First-principles data

At the r²SCAN level, telluropalladinite (Pd9Te4) shows a width of the hyperbolic region of 0.00 eV and an avg. Im ε_inter for λ from 800 to 2500 nm of 50.

According to r²SCAN, Ca1 Os1 Si1 [P4/nmm, no. 129] has a width of the hyperbolic region of 0.13 eV and an avg. Im ε_inter for λ from 800 to 2500 nm of 24.